Relaxed structures from a DFT study of the reaction AlCH3(g) + H* → AlH(CH3)* (insertion in a surface bond) at a surface C atom at a step's edge on H-covered 4H-SiC(0001) with bilayer steps

They can include metastable forms and reference structures, such as a clean host or a free molecule. Learned potentials proposed many of the starting structures, and made any amorphous part.

A slab (AlC81H67Si80), relaxed in r2SCAN+rVV10 with the first 96 atoms held:
229
Lattice="12.2996 0 0 0 21.3035 0 0 0 25" pbc="T T F"
H 0 1.775 6
H 3.075 1.775 6
H 6.15 1.775 6
H 9.225 1.775 6
H 1.537 4.438 6
H 4.612 4.438 6
H 7.687 4.438 6
H 10.762 4.438 6
H 0 7.101 6
H 3.075 7.101 6
H 6.15 7.101 6
H 9.225 7.101 6
H 1.537 9.764 6
H 4.612 9.764 6
H 7.687 9.764 6
H 10.762 9.764 6
H 0 12.427 6
H 3.075 12.427 6
H 6.15 12.427 6
H 9.225 12.427 6
H 1.537 15.09 6
H 4.612 15.09 6
H 7.687 15.09 6
H 10.762 15.09 6
H 0 17.753 6
H 3.075 17.753 6
H 6.15 17.753 6
H 9.225 17.753 6
H 1.537 20.416 6
H 4.612 20.416 6
H 7.687 20.416 6
H 10.762 20.416 6
C 0 1.775 7.08
C 3.075 1.775 7.08
C 6.15 1.775 7.08
C 9.225 1.775 7.08
C 1.537 4.438 7.08
C 4.612 4.438 7.08
C 7.687 4.438 7.08
C 10.762 4.438 7.08
C 0 7.101 7.08
C 3.075 7.101 7.08
C 6.15 7.101 7.08
C 9.225 7.101 7.08
C 1.537 9.764 7.08
C 4.612 9.764 7.08
C 7.687 9.764 7.08
C 10.762 9.764 7.08
C 0 12.427 7.08
C 3.075 12.427 7.08
C 6.15 12.427 7.08
C 9.225 12.427 7.08
C 1.537 15.09 7.08
C 4.612 15.09 7.08
C 7.687 15.09 7.08
C 10.762 15.09 7.08
C 0 17.753 7.08
C 3.075 17.753 7.08
C 6.15 17.753 7.08
C 9.225 17.753 7.08
C 1.537 20.416 7.08
C 4.612 20.416 7.08
C 7.687 20.416 7.08
C 10.762 20.416 7.08
Si 0 0 7.707
Si 3.075 0 7.707
Si 6.15 0 7.707
Si 9.225 0 7.707
Si 1.537 2.663 7.707
Si 4.612 2.663 7.707
Si 7.687 2.663 7.707
Si 10.762 2.663 7.707
Si 0 5.326 7.707
Si 3.075 5.326 7.707
Si 6.15 5.326 7.707
Si 9.225 5.326 7.707
Si 1.537 7.989 7.707
Si 4.612 7.989 7.707
Si 7.687 7.989 7.707
Si 10.762 7.989 7.707
Si 0 10.652 7.707
Si 3.075 10.652 7.707
Si 6.15 10.652 7.707
Si 9.225 10.652 7.707
Si 1.537 13.315 7.707
Si 4.612 13.315 7.707
Si 7.687 13.315 7.707
Si 10.762 13.315 7.707
Si 0 15.978 7.707
Si 3.075 15.978 7.707
Si 6.15 15.978 7.707
Si 9.225 15.978 7.707
Si 1.537 18.641 7.707
Si 4.612 18.641 7.707
Si 7.687 18.641 7.707
Si 10.762 18.641 7.707
C 0 0.007 9.546
C 3.075 0.007 9.546
C 6.15 0.007 9.546
C 9.225 0.007 9.546
C 7.687 2.65 9.578
C 1.538 2.65 9.578
C 4.613 2.65 9.578
C 10.762 2.65 9.578
C 0 5.298 9.601
C 3.075 5.298 9.601
C 6.15 5.298 9.601
C 9.225 5.298 9.601
C 1.538 7.968 9.602
C 4.613 7.968 9.601
C 7.688 7.969 9.603
C 10.762 7.969 9.603
C 0 10.644 9.607
C 3.075 10.644 9.609
C 6.15 10.644 9.607
C 9.225 10.645 9.608
C 1.536 13.321 9.596
C 4.612 13.32 9.598
C 7.687 13.32 9.595
C 10.762 13.321 9.595
C 0 15.995 9.6
C 3.075 15.995 9.599
C 6.149 15.994 9.601
C 9.225 15.994 9.601
C 1.538 18.677 9.65
C 4.612 18.677 9.65
C 7.687 18.677 9.65
C 10.762 18.677 9.65
Si 0 1.757 10.172
Si 3.075 1.757 10.172
Si 6.15 1.757 10.172
Si 9.225 1.757 10.172
Si 1.538 4.402 10.23
Si 4.613 4.402 10.23
Si 7.687 4.402 10.23
Si 10.762 4.402 10.23
Si 0 7.067 10.234
Si 3.076 7.067 10.234
Si 6.15 7.067 10.234
Si 9.225 7.067 10.234
Si 1.537 9.744 10.242
Si 4.615 9.744 10.244
Si 7.687 9.745 10.245
Si 10.762 9.745 10.244
Si 3.073 12.427 10.193
Si 6.151 12.426 10.211
Si 9.224 12.428 10.207
Si 12.297 12.427 10.207
Si 1.538 15.103 10.211
Si 4.611 15.101 10.214
Si 7.687 15.099 10.216
Si 10.762 15.1 10.215
Si 0 17.772 10.245
Si 3.075 17.772 10.244
Si 6.15 17.772 10.245
Si 9.225 17.771 10.245
Si 1.538 20.498 10.258
Si 4.612 20.498 10.258
Si 7.687 20.497 10.258
Si 10.762 20.497 10.258
H 3.078 12.464 11.706
H 6.148 12.459 11.702
H 9.227 12.464 11.699
H 12.298 12.46 11.697
H 1.545 15.096 11.702
H 4.604 15.089 11.707
H 7.687 15.092 11.706
H 10.766 15.091 11.706
H 0.001 17.734 11.737
H 3.075 17.733 11.736
H 6.149 17.735 11.737
H 9.225 17.736 11.737
C 0 1.589 12.048
C 3.075 1.589 12.048
C 6.15 1.589 12.048
C 9.225 1.589 12.048
C 1.538 4.296 12.117
C 4.613 4.296 12.117
C 7.688 4.295 12.117
C 10.763 4.296 12.117
C 0.001 6.995 12.122
C 3.075 6.995 12.123
C 6.151 6.993 12.121
C 9.225 6.995 12.121
C 1.539 9.638 12.116
C 4.615 9.635 12.114
C 7.687 9.638 12.12
C 10.763 9.639 12.12
Si 1.538 0.522 12.347
Si 4.613 0.521 12.347
Si 7.687 0.521 12.347
Si 10.762 0.521 12.347
H 1.528 10.656 12.533
H 7.683 10.652 12.545
H 10.763 10.654 12.543
H 4.624 10.649 12.551
Si 0 3.366 12.719
Si 3.075 3.366 12.719
Si 6.15 3.366 12.719
Si 9.225 3.365 12.719
Si 1.538 6.088 12.735
Si 4.614 6.088 12.735
Si 7.688 6.088 12.734
Si 10.762 6.088 12.735
Si 3.079 8.775 12.749
Si 0.001 8.773 12.75
Si 6.15 8.772 12.751
Si 9.225 8.773 12.751
H 1.538 21.204 13.698
H 4.612 21.204 13.699
H 7.687 21.204 13.699
H 10.763 21.204 13.698
H 0.998 13.831 13.779
Al 3.358 12.733 14.146
H 0 3.353 14.21
H 3.075 3.352 14.209
H 6.15 3.352 14.209
H 9.225 3.352 14.209
H 1.538 6.095 14.227
H 4.614 6.095 14.226
H 7.688 6.094 14.226
H 10.763 6.095 14.226
H 0.006 8.78 14.241
H 3.076 8.788 14.24
H 6.145 8.774 14.24
H 9.226 8.774 14.241
H 0.798 12.133 14.205
C 1.408 13.024 14.396
H 1.229 13.3 15.444

A slab (AlC81H67Si80), relaxed in r2SCAN+rVV10 with the first 96 atoms held:
229
Lattice="12.2996 0 0 0 21.3035 0 0 0 25" pbc="T T F"
H 0 1.775 6
H 3.075 1.775 6
H 6.15 1.775 6
H 9.225 1.775 6
H 1.537 4.438 6
H 4.612 4.438 6
H 7.687 4.438 6
H 10.762 4.438 6
H 0 7.101 6
H 3.075 7.101 6
H 6.15 7.101 6
H 9.225 7.101 6
H 1.537 9.764 6
H 4.612 9.764 6
H 7.687 9.764 6
H 10.762 9.764 6
H 0 12.427 6
H 3.075 12.427 6
H 6.15 12.427 6
H 9.225 12.427 6
H 1.537 15.09 6
H 4.612 15.09 6
H 7.687 15.09 6
H 10.762 15.09 6
H 0 17.753 6
H 3.075 17.753 6
H 6.15 17.753 6
H 9.225 17.753 6
H 1.537 20.416 6
H 4.612 20.416 6
H 7.687 20.416 6
H 10.762 20.416 6
C 0 1.775 7.08
C 3.075 1.775 7.08
C 6.15 1.775 7.08
C 9.225 1.775 7.08
C 1.537 4.438 7.08
C 4.612 4.438 7.08
C 7.687 4.438 7.08
C 10.762 4.438 7.08
C 0 7.101 7.08
C 3.075 7.101 7.08
C 6.15 7.101 7.08
C 9.225 7.101 7.08
C 1.537 9.764 7.08
C 4.612 9.764 7.08
C 7.687 9.764 7.08
C 10.762 9.764 7.08
C 0 12.427 7.08
C 3.075 12.427 7.08
C 6.15 12.427 7.08
C 9.225 12.427 7.08
C 1.537 15.09 7.08
C 4.612 15.09 7.08
C 7.687 15.09 7.08
C 10.762 15.09 7.08
C 0 17.753 7.08
C 3.075 17.753 7.08
C 6.15 17.753 7.08
C 9.225 17.753 7.08
C 1.537 20.416 7.08
C 4.612 20.416 7.08
C 7.687 20.416 7.08
C 10.762 20.416 7.08
Si 0 0 7.707
Si 3.075 0 7.707
Si 6.15 0 7.707
Si 9.225 0 7.707
Si 1.537 2.663 7.707
Si 4.612 2.663 7.707
Si 7.687 2.663 7.707
Si 10.762 2.663 7.707
Si 0 5.326 7.707
Si 3.075 5.326 7.707
Si 6.15 5.326 7.707
Si 9.225 5.326 7.707
Si 1.537 7.989 7.707
Si 4.612 7.989 7.707
Si 7.687 7.989 7.707
Si 10.762 7.989 7.707
Si 0 10.652 7.707
Si 3.075 10.652 7.707
Si 6.15 10.652 7.707
Si 9.225 10.652 7.707
Si 1.537 13.315 7.707
Si 4.612 13.315 7.707
Si 7.687 13.315 7.707
Si 10.762 13.315 7.707
Si 0 15.978 7.707
Si 3.075 15.978 7.707
Si 6.15 15.978 7.707
Si 9.225 15.978 7.707
Si 1.537 18.641 7.707
Si 4.612 18.641 7.707
Si 7.687 18.641 7.707
Si 10.762 18.641 7.707
C 0 0.007 9.546
C 3.075 0.007 9.546
C 6.15 0.007 9.546
C 9.225 0.007 9.546
C 4.612 2.65 9.578
C 1.537 2.65 9.579
C 7.687 2.65 9.579
C 10.762 2.65 9.579
C 0 5.298 9.602
C 3.075 5.297 9.601
C 6.15 5.297 9.601
C 9.225 5.298 9.602
C 1.538 7.969 9.604
C 4.612 7.967 9.599
C 7.687 7.969 9.604
C 10.762 7.969 9.604
C 0 10.644 9.61
C 3.074 10.644 9.607
C 6.15 10.644 9.607
C 9.225 10.644 9.61
C 1.538 13.32 9.595
C 4.612 13.321 9.595
C 7.687 13.32 9.595
C 10.762 13.32 9.595
C 0 15.994 9.6
C 3.075 15.995 9.6
C 6.15 15.994 9.6
C 9.225 15.995 9.6
C 1.537 18.677 9.65
C 4.612 18.677 9.649
C 7.687 18.677 9.65
C 10.762 18.677 9.65
Si 0 1.757 10.172
Si 3.075 1.756 10.172
Si 6.15 1.756 10.172
Si 9.225 1.757 10.172
Si 1.537 4.401 10.23
Si 4.612 4.4 10.23
Si 7.688 4.401 10.23
Si 10.762 4.401 10.23
Si 0 7.067 10.235
Si 3.075 7.066 10.231
Si 6.15 7.066 10.23
Si 9.225 7.067 10.234
Si 1.538 9.746 10.244
Si 4.612 9.745 10.234
Si 7.687 9.746 10.244
Si 10.762 9.745 10.245
Si 0 12.429 10.207
Si 3.076 12.429 10.209
Si 6.15 12.429 10.208
Si 9.224 12.43 10.207
Si 1.538 15.101 10.215
Si 4.613 15.101 10.215
Si 7.687 15.101 10.215
Si 10.762 15.101 10.214
Si 0 17.771 10.245
Si 3.075 17.771 10.245
Si 6.15 17.771 10.245
Si 9.225 17.772 10.245
Si 1.537 20.497 10.257
Si 4.612 20.496 10.257
Si 7.687 20.496 10.257
Si 10.762 20.497 10.258
H 0 12.462 11.699
H 3.076 12.458 11.7
H 6.15 12.46 11.699
H 9.225 12.463 11.699
H 1.537 15.093 11.705
H 4.613 15.093 11.705
H 7.688 15.093 11.705
H 10.762 15.092 11.704
H 0 17.735 11.736
H 3.075 17.736 11.736
H 6.15 17.736 11.736
H 9.225 17.736 11.736
C 0 1.589 12.048
C 3.075 1.588 12.048
C 6.15 1.589 12.048
C 9.225 1.589 12.048
C 1.538 4.296 12.118
C 4.612 4.294 12.117
C 7.687 4.296 12.118
C 10.762 4.296 12.118
C 0 6.995 12.123
C 3.076 6.993 12.12
C 6.149 6.992 12.119
C 9.224 6.995 12.123
C 1.539 9.639 12.125
C 4.612 9.637 12.103
C 7.685 9.639 12.125
C 10.762 9.637 12.122
Si 1.537 0.52 12.347
Si 4.612 0.52 12.347
Si 7.687 0.52 12.348
Si 10.762 0.521 12.347
H 4.613 10.646 12.541
H 1.547 10.653 12.548
H 7.677 10.654 12.549
H 10.762 10.653 12.544
Si 0 3.365 12.72
Si 3.075 3.363 12.719
Si 6.15 3.364 12.72
Si 9.225 3.365 12.72
Si 1.537 6.087 12.735
Si 4.612 6.085 12.733
Si 7.688 6.087 12.735
Si 10.762 6.087 12.735
Si 3.081 8.773 12.732
Si 6.144 8.772 12.73
Si 0 8.772 12.754
Si 9.224 8.771 12.754
H 1.537 21.204 13.699
H 4.612 21.204 13.699
H 7.687 21.204 13.699
H 10.763 21.204 13.698
H 3.074 3.349 14.209
H 0 3.353 14.21
H 6.15 3.352 14.21
H 9.225 3.353 14.21
H 1.542 6.099 14.227
H 4.613 6.096 14.224
H 7.682 6.099 14.227
H 10.762 6.096 14.227
H 0.002 8.773 14.244
H 3.113 8.781 14.237
H 6.114 8.775 14.236
H 9.22 8.774 14.245
Al 4.68 10.139 15.66
H 4.559 7.585 16.323
C 4.704 8.539 16.837
H 5.658 8.472 17.376
H 3.92 8.617 17.6

A slab (AlC81H67Si80), relaxed in r2SCAN+rVV10 with the first 96 atoms held:
229
Lattice="12.2996 0 0 0 21.3035 0 0 0 25" pbc="T T F"
H 0 1.775 6
H 3.075 1.775 6
H 6.15 1.775 6
H 9.225 1.775 6
H 1.537 4.438 6
H 4.612 4.438 6
H 7.687 4.438 6
H 10.762 4.438 6
H 0 7.101 6
H 3.075 7.101 6
H 6.15 7.101 6
H 9.225 7.101 6
H 1.537 9.764 6
H 4.612 9.764 6
H 7.687 9.764 6
H 10.762 9.764 6
H 0 12.427 6
H 3.075 12.427 6
H 6.15 12.427 6
H 9.225 12.427 6
H 1.537 15.09 6
H 4.612 15.09 6
H 7.687 15.09 6
H 10.762 15.09 6
H 0 17.753 6
H 3.075 17.753 6
H 6.15 17.753 6
H 9.225 17.753 6
H 1.537 20.416 6
H 4.612 20.416 6
H 7.687 20.416 6
H 10.762 20.416 6
C 0 1.775 7.08
C 3.075 1.775 7.08
C 6.15 1.775 7.08
C 9.225 1.775 7.08
C 1.537 4.438 7.08
C 4.612 4.438 7.08
C 7.687 4.438 7.08
C 10.762 4.438 7.08
C 0 7.101 7.08
C 3.075 7.101 7.08
C 6.15 7.101 7.08
C 9.225 7.101 7.08
C 1.537 9.764 7.08
C 4.612 9.764 7.08
C 7.687 9.764 7.08
C 10.762 9.764 7.08
C 0 12.427 7.08
C 3.075 12.427 7.08
C 6.15 12.427 7.08
C 9.225 12.427 7.08
C 1.537 15.09 7.08
C 4.612 15.09 7.08
C 7.687 15.09 7.08
C 10.762 15.09 7.08
C 0 17.753 7.08
C 3.075 17.753 7.08
C 6.15 17.753 7.08
C 9.225 17.753 7.08
C 1.537 20.416 7.08
C 4.612 20.416 7.08
C 7.687 20.416 7.08
C 10.762 20.416 7.08
Si 0 0 7.707
Si 3.075 0 7.707
Si 6.15 0 7.707
Si 9.225 0 7.707
Si 1.537 2.663 7.707
Si 4.612 2.663 7.707
Si 7.687 2.663 7.707
Si 10.762 2.663 7.707
Si 0 5.326 7.707
Si 3.075 5.326 7.707
Si 6.15 5.326 7.707
Si 9.225 5.326 7.707
Si 1.537 7.989 7.707
Si 4.612 7.989 7.707
Si 7.687 7.989 7.707
Si 10.762 7.989 7.707
Si 0 10.652 7.707
Si 3.075 10.652 7.707
Si 6.15 10.652 7.707
Si 9.225 10.652 7.707
Si 1.537 13.315 7.707
Si 4.612 13.315 7.707
Si 7.687 13.315 7.707
Si 10.762 13.315 7.707
Si 0 15.978 7.707
Si 3.075 15.978 7.707
Si 6.15 15.978 7.707
Si 9.225 15.978 7.707
Si 1.537 18.641 7.707
Si 4.612 18.641 7.707
Si 7.687 18.641 7.707
Si 10.762 18.641 7.707
C 0.001 0.007 9.546
C 3.075 0.007 9.546
C 6.15 0.007 9.546
C 9.225 0.006 9.546
C 7.688 2.65 9.578
C 10.763 2.65 9.578
C 1.539 2.651 9.578
C 4.613 2.651 9.578
C 0.002 5.298 9.601
C 3.077 5.301 9.601
C 6.151 5.298 9.599
C 9.226 5.297 9.6
C 1.54 7.969 9.601
C 4.615 7.98 9.608
C 7.689 7.967 9.598
C 10.764 7.969 9.602
C 0.001 10.645 9.607
C 3.078 10.643 9.607
C 6.152 10.643 9.61
C 9.227 10.644 9.607
C 1.533 13.322 9.593
C 4.608 13.323 9.586
C 7.68 13.318 9.611
C 10.759 13.32 9.596
C -0.001 15.994 9.6
C 3.074 15.994 9.601
C 6.148 15.994 9.601
C 9.223 15.993 9.601
C 1.538 18.677 9.65
C 4.612 18.677 9.65
C 7.687 18.677 9.649
C 10.762 18.677 9.649
Si 0.002 1.758 10.172
Si 3.076 1.758 10.172
Si 6.15 1.758 10.172
Si 9.226 1.757 10.172
Si 1.54 4.404 10.231
Si 4.614 4.403 10.23
Si 7.688 4.402 10.229
Si 10.764 4.401 10.23
Si 0.003 7.067 10.234
Si 3.08 7.073 10.236
Si 6.15 7.067 10.231
Si 9.227 7.065 10.233
Si 1.539 9.744 10.241
Si 7.694 9.739 10.242
Si 10.765 9.743 10.245
Si 3.07 12.426 10.183
Si 6.133 12.421 10.179
Si 9.226 12.423 10.212
Si 12.297 12.427 10.206
Si 1.536 15.101 10.215
Si 4.61 15.102 10.21
Si 7.685 15.104 10.219
Si 10.761 15.1 10.215
Si 0 17.772 10.245
Si 3.075 17.773 10.245
Si 6.149 17.774 10.245
Si 9.224 17.772 10.245
Si 4.616 9.757 10.281
Si 1.538 20.498 10.258
Si 4.613 20.499 10.258
Si 7.688 20.498 10.258
Si 10.763 20.498 10.258
H 6.042 12.439 11.701
H 0.002 12.464 11.698
H 3.097 12.469 11.672
H 9.228 12.457 11.704
H 1.539 15.088 11.706
H 4.613 15.076 11.702
H 7.683 15.1 11.71
H 10.761 15.093 11.706
H 0 17.735 11.736
H 3.076 17.731 11.737
H 6.149 17.734 11.737
H 9.224 17.734 11.736
C 0.003 1.59 12.048
C 3.076 1.59 12.048
C 6.151 1.59 12.048
C 9.227 1.589 12.048
C 1.542 4.3 12.118
C 4.615 4.297 12.116
C 7.69 4.294 12.116
C 10.766 4.294 12.116
C 0.006 6.995 12.12
C 3.083 7.007 12.124
C 6.155 6.989 12.113
C 9.231 6.989 12.119
C 1.545 9.639 12.112
C 7.699 9.624 12.108
C 10.769 9.636 12.119
C 4.632 9.707 12.157
Si 1.539 0.523 12.348
Si 4.614 0.523 12.348
Si 7.689 0.522 12.348
Si 10.764 0.523 12.348
H 7.696 10.632 12.544
H 10.764 10.649 12.544
H 1.534 10.657 12.525
Si 0.004 3.368 12.719
Si 3.078 3.368 12.719
Si 6.152 3.367 12.719
Si 9.228 3.366 12.719
Si 1.546 6.096 12.736
Si 4.618 6.091 12.732
Si 7.691 6.087 12.732
Si 10.768 6.086 12.733
Si 0.01 8.772 12.748
Si 3.101 8.8 12.744
Si 6.153 8.77 12.737
Si 9.231 8.765 12.747
Al 4.833 11.357 13.264
H 1.539 21.203 13.698
H 4.613 21.204 13.698
H 7.689 21.203 13.698
H 10.764 21.204 13.698
H 6.272 11.53 13.92
H 2.39 12.092 13.919
H 3.544 13.414 14.023
H 0.004 3.354 14.209
H 3.078 3.353 14.209
H 6.152 3.353 14.209
H 9.228 3.353 14.209
H 1.543 6.1 14.227
H 4.622 6.098 14.223
H 7.69 6.095 14.223
H 10.768 6.094 14.225
H 6.163 8.735 14.229
H 0.013 8.778 14.238
H 3.081 8.79 14.238
H 9.228 8.771 14.237
C 3.419 12.338 14.184
H 3.539 12.171 15.26

A slab (AlC81H67Si80), relaxed in r2SCAN+rVV10 with the first 96 atoms held:
229
Lattice="12.2996 0 0 0 21.3035 0 0 0 25" pbc="T T F"
H 0 1.775 6
H 3.075 1.775 6
H 6.15 1.775 6
H 9.225 1.775 6
H 1.537 4.438 6
H 4.612 4.438 6
H 7.687 4.438 6
H 10.762 4.438 6
H 0 7.101 6
H 3.075 7.101 6
H 6.15 7.101 6
H 9.225 7.101 6
H 1.537 9.764 6
H 4.612 9.764 6
H 7.687 9.764 6
H 10.762 9.764 6
H 0 12.427 6
H 3.075 12.427 6
H 6.15 12.427 6
H 9.225 12.427 6
H 1.537 15.09 6
H 4.612 15.09 6
H 7.687 15.09 6
H 10.762 15.09 6
H 0 17.753 6
H 3.075 17.753 6
H 6.15 17.753 6
H 9.225 17.753 6
H 1.537 20.416 6
H 4.612 20.416 6
H 7.687 20.416 6
H 10.762 20.416 6
C 0 1.775 7.08
C 3.075 1.775 7.08
C 6.15 1.775 7.08
C 9.225 1.775 7.08
C 1.537 4.438 7.08
C 4.612 4.438 7.08
C 7.687 4.438 7.08
C 10.762 4.438 7.08
C 0 7.101 7.08
C 3.075 7.101 7.08
C 6.15 7.101 7.08
C 9.225 7.101 7.08
C 1.537 9.764 7.08
C 4.612 9.764 7.08
C 7.687 9.764 7.08
C 10.762 9.764 7.08
C 0 12.427 7.08
C 3.075 12.427 7.08
C 6.15 12.427 7.08
C 9.225 12.427 7.08
C 1.537 15.09 7.08
C 4.612 15.09 7.08
C 7.687 15.09 7.08
C 10.762 15.09 7.08
C 0 17.753 7.08
C 3.075 17.753 7.08
C 6.15 17.753 7.08
C 9.225 17.753 7.08
C 1.537 20.416 7.08
C 4.612 20.416 7.08
C 7.687 20.416 7.08
C 10.762 20.416 7.08
Si 0 0 7.707
Si 3.075 0 7.707
Si 6.15 0 7.707
Si 9.225 0 7.707
Si 1.537 2.663 7.707
Si 4.612 2.663 7.707
Si 7.687 2.663 7.707
Si 10.762 2.663 7.707
Si 0 5.326 7.707
Si 3.075 5.326 7.707
Si 6.15 5.326 7.707
Si 9.225 5.326 7.707
Si 1.537 7.989 7.707
Si 4.612 7.989 7.707
Si 7.687 7.989 7.707
Si 10.762 7.989 7.707
Si 0 10.652 7.707
Si 3.075 10.652 7.707
Si 6.15 10.652 7.707
Si 9.225 10.652 7.707
Si 1.537 13.315 7.707
Si 4.612 13.315 7.707
Si 7.687 13.315 7.707
Si 10.762 13.315 7.707
Si 0 15.978 7.707
Si 3.075 15.978 7.707
Si 6.15 15.978 7.707
Si 9.225 15.978 7.707
Si 1.537 18.641 7.707
Si 4.612 18.641 7.707
Si 7.687 18.641 7.707
Si 10.762 18.641 7.707
C 0 0.007 9.546
C 3.075 0.005 9.545
C 6.15 0.007 9.547
C 9.225 0.007 9.546
C 1.537 2.65 9.578
C 7.687 2.65 9.579
C 10.762 2.65 9.578
C 4.612 2.651 9.578
C 0 5.297 9.601
C 3.074 5.297 9.6
C 6.149 5.298 9.601
C 9.225 5.298 9.601
C 1.539 7.968 9.603
C 4.613 7.968 9.602
C 7.687 7.969 9.601
C 10.762 7.969 9.602
C 0.001 10.644 9.611
C 3.075 10.644 9.609
C 6.15 10.644 9.608
C 9.226 10.645 9.609
C 1.538 13.321 9.595
C 4.612 13.32 9.595
C 7.688 13.32 9.596
C 10.763 13.321 9.595
C 0 15.995 9.6
C 3.075 15.994 9.6
C 6.15 15.994 9.6
C 9.225 15.995 9.6
C 1.537 18.676 9.649
C 4.613 18.677 9.649
C 7.687 18.677 9.65
C 10.762 18.677 9.65
Si 0 1.757 10.172
Si 3.075 1.756 10.169
Si 6.149 1.758 10.173
Si 9.225 1.757 10.172
Si 1.538 4.401 10.23
Si 4.611 4.405 10.234
Si 7.686 4.401 10.228
Si 10.762 4.401 10.23
Si 0.001 7.067 10.232
Si 3.078 7.064 10.236
Si 6.148 7.066 10.237
Si 9.224 7.067 10.232
Si 1.539 9.743 10.245
Si 4.612 9.744 10.242
Si 7.688 9.744 10.241
Si 10.763 9.744 10.244
Si 0 12.429 10.206
Si 3.075 12.428 10.206
Si 6.15 12.428 10.206
Si 9.225 12.429 10.206
Si 1.538 15.101 10.214
Si 4.612 15.1 10.214
Si 7.687 15.101 10.214
Si 10.762 15.101 10.214
Si 0 17.772 10.245
Si 3.075 17.772 10.244
Si 6.15 17.772 10.245
Si 9.225 17.772 10.245
Si 1.537 20.496 10.257
Si 4.612 20.497 10.257
Si 7.687 20.497 10.258
Si 10.762 20.497 10.258
H 0.001 12.464 11.699
H 3.075 12.463 11.698
H 6.15 12.463 11.698
H 9.226 12.464 11.698
H 1.538 15.093 11.704
H 4.613 15.092 11.704
H 7.687 15.093 11.705
H 10.762 15.093 11.704
H 0 17.735 11.736
H 3.075 17.735 11.736
H 6.15 17.735 11.736
H 9.225 17.735 11.736
C 0 1.589 12.048
C 3.074 1.584 12.042
C 9.225 1.589 12.048
C 6.15 1.589 12.054
C 1.537 4.295 12.119
C 4.61 4.292 12.115
C 7.685 4.295 12.116
C 10.761 4.295 12.118
C -0.001 6.993 12.12
C 3.075 6.991 12.12
C 6.153 6.996 12.122
C 9.226 6.994 12.121
C 1.539 9.635 12.125
C 4.611 9.636 12.118
C 7.69 9.64 12.115
C 10.763 9.636 12.12
Si 1.537 0.519 12.346
Si 4.61 0.519 12.347
Si 7.688 0.52 12.348
Si 10.762 0.521 12.347
H 1.54 10.651 12.545
H 4.609 10.65 12.54
H 7.691 10.655 12.537
H 10.763 10.651 12.542
Si 0 3.365 12.72
Si 3.075 3.358 12.716
Si 6.144 3.37 12.711
Si 9.223 3.365 12.718
Si 1.539 6.089 12.73
Si 7.687 6.089 12.725
Si 10.763 6.086 12.734
Si 3.077 8.761 12.742
Si 6.153 8.773 12.742
Si 9.224 8.771 12.748
Si 4.617 6.087 12.805
Si 0 8.769 12.751
H 1.538 21.203 13.697
H 4.609 21.203 13.698
H 7.69 21.203 13.7
H 10.762 21.204 13.699
H 3.073 3.327 14.202
H 6.135 3.388 14.211
H 9.22 3.354 14.209
H 12.298 3.352 14.211
H 1.537 6.107 14.223
H 7.687 6.079 14.219
H 10.763 6.096 14.225
H 3.091 8.742 14.242
H 6.148 8.798 14.23
H 9.219 8.773 14.24
H 12.298 8.769 14.242
Al 4.596 6.058 15.319
H 3.513 5.134 16.023
H 6.715 7.383 16.067
C 5.756 7.092 16.496
H 5.237 8.017 16.776
H 5.939 6.544 17.423
